Calculated properties

Compound  Space group  Case  Method  Remark  Defect formation enthalpy ΔH_f [eV]
Ca2AuAg  Fm-3m  neutral missing Ag atom, 32-atom cell, μ_i = μ_i(pure element)  MACE-MPA-0 (machine-learned potential)  -  0.56
Ta3Mo3C4  P4mm  neutral missing Ta atom (site 2 of 3), 40-atom cell, μ_i = μ_i(pure element)  WC  doubtful: it includes the strain energy of another functional's geometry  4.53
Au7CuAl2  I4/mmm  neutral Cu antisite on the Al site, 30-atom cell, μ_i = μ_i(pure element)  DFT (r2SCAN)  -  1.15
Sr2AuBiO6  C2/m  neutral Bi interstitial, 50-atom cell, from the pure elements  SevenNet-0 (machine-learned potential)  -  0.47
Zr2PtGa3  P6_3/mmc  neutral missing Pt atom, 36-atom cell, μ_i = μ_i(pure element)  N12  doubtful: it includes the strain energy of another functional's geometry  3.31
Mn2Ni9Sb  P4/mmm  neutral Ni vacancy (site 3 of 4), 48-atom cell, from the pure elements  SevenNet-l3i5 (machine-learned potential)  -  1.43
Nb7Mo  P4/mmm  neutral missing Nb atom (site 4 of 4), 32-atom simulation cell, Mo-rich chemical potentials  hybrid DFT (HSE06)  doubtful: it includes the strain energy of another functional's geometry  4.16
La4Te7  Cmm2  neutral missing Te atom (5-fold site), 33-atom simulation cell, La-rich chemical potentials  r2SCAN+D3(BJ)-ATM  doubtful: it includes the strain energy of another functional's geometry  1.17
MgLa9Sn2  P4/mmm  neutral missing La atom (site 4 of 4), 24-atom cell, μ_i = μ_i(pure element)  r2SCAN+SOC  doubtful: it includes the strain energy of another functional's geometry  1.22
La2Pt3InSi4  P-4m2  neutral missing Pt atom (5-fold site), 30-atom cell, μ_i = μ_i(pure element)  hybrid DFT (HSE06)  doubtful: it includes the strain energy of another functional's geometry  3.06
LiScNiSi  F-43m  neutral missing Ni atom, 32-atom cell, μ_i = μ_i(pure element)  DFT (r2SCAN)  -  1.96
ScHf5N6  C2/m  neutral Hf vacancy (site 3 of 3), 36-atom cell, from the pure elements  DFT (LDA)  doubtful: it includes the strain energy of another functional's geometry  3.20
Ga8NP7  R3  neutral Ga antisite on the P site (site 3 of 3), 32-atom cell, μ_i = μ_i(pure element)  WC  doubtful: it includes the strain energy of another functional's geometry  1.03
Ba3PtO4  I4/mmm  neutral Ba vacancy (4-fold site), 32-atom cell, from the pure elements  mBEEF  doubtful: it includes the strain energy of another functional's geometry  3.45
CaBi2RuO6  R3  neutral F interstitial, 30-atom cell, from the pure elements  AM05  doubtful: it includes the strain energy of another functional's geometry  -1.52
distrontium stannate  Pbam  neutral missing Sn atom, 28-atom cell, μ_i = μ_i(pure element)  PET-OMat-S (machine-learned potential)  -  9.92
Sn4SeTe3  P2/c  neutral Sn antisite on the Se site, 32-atom cell, μ_i = μ_i(pure element)  PET-OMAD-S (machine-learned potential)  -  1.24
CaAg2Ga2  P4/nmm  neutral interstitial N atom, 30-atom cell, μ_i = μ_i(pure element)  DFT-PBEsol  -  0.41
BaSrTiSe4  P21/m  neutral Ti vacancy, 28-atom cell, from the pure elements  r2SCAN+D3(BJ)-ATM+SOC  doubtful: it includes the strain energy of another functional's geometry  6.02
Pt5CuP  P4/mmm  neutral Cu antisite on the Pt site (11-fold site), 28-atom cell, μ_i = μ_i(pure element)  hybrid DFT (HSE06)  doubtful: it includes the strain energy of another functional's geometry  0.04
Rh14CuAl  P4/mmm  neutral Cu antisite on the Rh site (site 2 of 5), 32-atom cell, μ_i = μ_i(pure element)  hybrid DFT (HSE06)  doubtful: it includes the strain energy of another functional's geometry  0.64
In2AlAsSb2  P3m1  neutral Al antisite on the Sb site (site 3 of 4), 36-atom cell, μ_i = μ_i(pure element)  DFT (r2SCAN)  -  2.42
Sr2RuFeO6  C2/m  neutral missing Sr atom, 40-atom cell, μ_i = μ_i(pure element)  GAM  doubtful: it includes the strain energy of another functional's geometry  6.73
ZrTiSe2Te2  P3m1  neutral missing Te atom (next to 3 Zr), 24-atom cell, μ_i = μ_i(pure element)  r2SCAN+D3(BJ)  -  3.02
LaAu9Zn3  P-1  neutral Au vacancy (12-fold site), 26-atom cell, from the pure elements  r2SCAN+D3(BJ)-ATM+SOC  doubtful: it includes the strain energy of another functional's geometry  0.79
anti-ThCr2Si2-type La2BiO2  -  neutral missing Bi atom, 25-atom cell, μ_i = μ_i(pure element)  hybrid DFT (HSE06)  doubtful: it includes the strain energy of another functional's geometry  1.23
LaZr2Ir2  I4/mmm  neutral Zr vacancy, 25-atom cell, from the pure elements  r2SCAN+SOC  doubtful: it includes the strain energy of another functional's geometry  3.44
TiPd9Al2  P4/mmm  neutral Pd antisite on the Al site, 48-atom cell, μ_i = μ_i(pure element)  PET-OMAD-S (machine-learned potential)  -  2.63
HfPt3S2Se6  Cm  neutral native Hf interstitial, 24-atom cell, μ_i = μ_i(pure element)  rVV10  doubtful: it relaxed to a cell whose proportions differ from the given one's by over 8%  -1.29
Ti2NbAl9  Immm  neutral interstitial N atom, 36-atom cell, μ_i = μ_i(pure element)  mBEEF  doubtful: it includes the strain energy of another functional's geometry  -0.74
Pb6S2Se3Te  P3m1  neutral missing Pb atom (site 6 of 6), 36-atom cell, μ_i = μ_i(pure element)  SCAN  doubtful: it includes the strain energy of another functional's geometry  2.27
Y8CoIn3  P6_3mc  neutral Y antisite on the In site, 24-atom cell, μ_i = μ_i(pure element)  r2SCAN+rVV10  doubtful: it includes the strain energy of another functional's geometry  3.10